{"compound": "Br4F2K2Nb", "space_group": "C2/m", "method": "constrained RPA (on PBEsol's bands without spin)", "ion-to-ion electron-transfer cost over the orbitals' spread due to hopping": 6.29, "cRPA U/W ratio of the frontier d bands": 5.92, "Hubbard parameter U of the frontier d bands in the constrained random-phase approximation [eV]": 3.1}